DFT results

Formula & Case & Theory & Remark & Result \\
\hline
Ir(111)-(2×2)-O (θ = 1/4, fcc sites) & Br atom (bonded to Br) of intact adsorbed Br2, coverage 0.98 per nm² & r2SCAN on r2SCAN+rVV10 geometries & at best metastable, as a reacted form is lower & Bader charge of Br (ground state) -0.17 e; Bader charge of Br (with the core hole, counting its charge) 0.08 e; adsorbate's gain of Bader electrons with the core hole (which overstates the charge transfer) 0.93 \\
Ru(0001) with a quarter monolayer of atomic oxygen adsorbed at hcp hollows in a (2×2) arrangement & Br atom (bonded to H, and to Ru of the surface; donating an H bond to O) of intact adsorbed HBr, coverage 0.99 per nm² & r2SCAN on r2SCAN+rVV10 geometries & at best metastable, as a reacted form is lower & Bader charge of Br (ground state) -0.13 e; Bader charge of Br (with the core hole, counting its charge) 0.24 e; adsorbate's gain of Bader electrons with the core hole (which overstates the charge transfer) 0.49 \\
TiN(111), with a full layer of O in the places of the next N, and H on one O in three & Br atom (bonded to Hf; accepting an H bond from O; one of 4 alike) of intact adsorbed HfBr4, coverage 1.08 per nm² & r2SCAN on r2SCAN+rVV10 geometries & an idealized termination & Bader charge of Br (ground state) -0.58 e; Bader charge of Br (with the core hole, counting its charge) 0.06 e; adsorbate's gain of Bader electrons with the core hole (which overstates the charge transfer) 0.44; range of the initial-state Br 3d5/2 shifts over the like atoms (highest less lowest) 0.32 eV \\
hydroxylated α-Al$_{2}$O$_{3}$ (0001) facet with bridge-bonded OH at a surface concentration of 15.3/nm² & Br atom (bonded to Hf; accepting 2 H bonds from O; one of 4 alike) of intact adsorbed HfBr4, coverage 0.73 per nm² & r2SCAN on r2SCAN+rVV10 geometries & - & Bader charge of Br (ground state) -0.63 e; Bader charge of Br (with the core hole, counting its charge) 0.07 e; adsorbate's gain of Bader electrons with the core hole (which overstates the charge transfer) 0.17; range of the initial-state Br 3d5/2 shifts over the like atoms (highest less lowest) 0.13 eV \\
bare, unpassivated (110) RuAl & Br atom (bonded to 2 Ru of the surface) of reacted SiBr4 (split into BrSi (on Ru), 2 × Br (on Al and Ru) and Br (on Ru)), coverage 1.00 per nm² & r2SCAN on r2SCAN+rVV10 geometries & other products may be lower & Bader charge of Br (ground state) -0.38 e; Bader charge of Br (with the core hole, counting its charge) 0.03 e; adsorbate's gain of Bader electrons with the core hole (which overstates the charge transfer) 0.71 \\
bare Mo(110) & Br atom (bonded to 3 Mo of the surface) of reacted HBr (split into Br (on Mo) and H (on Mo)), coverage 0.89 per nm² & r2SCAN on r2SCAN+rVV10 geometries & other products may be lower & Bader charge of Br (ground state) -0.56 e; Bader charge of Br (with the core hole, counting its charge) -0.07 e; adsorbate's gain of Bader electrons with the core hole (which overstates the charge transfer) 0.52 \\